Calculated properties

We ran GGA-PBEsol on the band of the Si-O stretch of OH bonded to Si (one mode per cell) at the reacting site after the step O-H* + InMe3 → O-InMe2* + CH4 on hydroxylated α-cristobalite SiO2(101) (single silanols, 4.9 OH/nm²) (1.6 nm² surface cell) (remark: the product may have lower forms) and found that its ⟨d⟩ of the stretching bonds is 1.638 angstrom.

When the band of the antisymmetric Si-N stretch of NH bonded to two Si (one mode per cell) at the reacting site before the step Ru(chd)(CO)3 → Ru(chd)(CO)2* + CO (chd = 1,3-cyclohexadiene) on (0001)-oriented β-Si3N4 with 6.0 NH2 and 6.0 NH surface species per nm² (1.5 nm² surface cell) is calculated with rev-vdW-DF2, the ⟨d⟩ of the stretching bonds is 1.718 angstrom.

When the band of the antisymmetric Mo-O stretch of O bonded to Hf and Mo (mixed with the bend of OH bonded to two Hf; the lower in wavenumber of 2 such; one mode per cell) at the reacting site after the step O-H* + O-MoO2Cl* → (O)2MoO2* + HCl (earlier: MoO2Cl2 binds at O-H and loses Cl as HCl) on hydroxylated (-111) face of monoclinic-phase HfO2 with singly coordinated OH at 2.3 nm⁻² and bridging OH at 2.3 nm⁻² (1.3 nm² surface cell) is calculated with GGA-PBEsol (remark: other bonds also changed, which the equation doesn't show; the product may have lower forms), the ⟨d⟩ of the stretching bonds is 1.822 angstrom.

When the band of the symmetric C-H stretch of CH3 bonded to Si (one mode per cell) at the reacting site after the step SiH3CH3(g) → SiH3* + CH3* (at the two atoms of one dimer (bare Si and bare Ge)) on Si(001)-2×1 with adsorbed H on all spectator sites (2.4 nm² surface cell) is calculated with GGA-PBEsol (remark: the product may have lower forms), the ⟨d⟩ of the stretching bonds is 1.103 angstrom.